Simulation summary

Formula	Symmetry	Case	Method	Remark	Result
Ti$_6$CoS$_2$(10$\bar{1}$0) surface	P$\bar{6}$2m	11.6 Å thick film	r²SCAN	-	net magnetic moment μ 0.2 Bohr magnetons per atom
ordered Mg$_{0.5}$Cd$_{0.5}$S	P$\bar{4}$m2	v$_{\mathrm{S}}^{0}$ center, 32 atoms per supercell, pure elements as reference	PBEsol+D3(BJ)	doubtful: it includes the strain energy of another functional's geometry	defect formation energy 3.7 eV
Ni$_3$AuBi$_8$	R$\bar{3}$	-	GGA-PBEsol	-	bulk modulus B 81 GPa
CdIn$_4$P$_4$Se(11$\bar{2}$0) surface	R3m	4.2 Å thick film	HSE	-	calculated direct band gap 2.507 eV
ordered MgAl$_{0.5}$Ga$_{1.5}$Te$_4$	C2	-	HSE	-	mass per unit volume 4.735 g/cm³; mean nearest-neighbour distance 2.659 angstrom; unit-cell parameter a 8.795 angstrom; lattice parameter b 11.84 angstrom; c-axis length 8.795 angstrom; lattice angle β of the conventional cell 89.98 degrees
BaZn$_2$Sb$_2$	P$\bar{3}$m1	-	PET-OMAD-S (machine-learned potential)	-	mean atomic volume 28 Å3/atom
CrRh7	Fm-3m	-	HSE	-	mean density of states in a window of roughly ±0.4 eV centred on E$_F$ 0.740 states/eV per atom; near-E$_F$ spin polarization 11.68 %; maximum site-projected spin moment 3.329 μB
2H-CrS$_2$	P6$_3$/mmc	v$_{\mathrm{Cr}}^{0}$ center, 24-site supercell	r²SCAN+rVV10	doubtful	net spin magnetization integrated over the cell 4 μB; maximum site-projected spin moment 1.877 μB
Ag7Au2Cu6	R3	-	GGA-PBEsol	-	mean density of states in a window of roughly ±0.4 eV centred on E$_F$ 0.304 states/eV per atom; energy of mixing ΔE$_{mix}$ (reference states: Au$_3$Cu$_2$ and Ag$_3$Cu$_2$, both in space group P$\bar{3}$m1) -13.39 meV per atom
Li$_2$TeCl$_6$	P$\bar{3}$1m	two-dimensional crystal, number of layers: 1	PBEsol+D3(BJ)	-	conduction band minimum below the vacuum level 4.2 eV
In$_7$Te$_{10}$	R32	Ga$_{\mathrm{In}}$ center (site 3 of 3), 1 out of 14	PBE0-1/3	-	calculated largest spacing between adjacent energy levels near the Fermi level 2.892 eV; calculated electronic gap between occupied and empty levels 2.892 eV
LiAs(100) surface	P2$_1$/c	10.2 Å thick film	EV93	-	calculated E$_{gap}$ 0.9 eV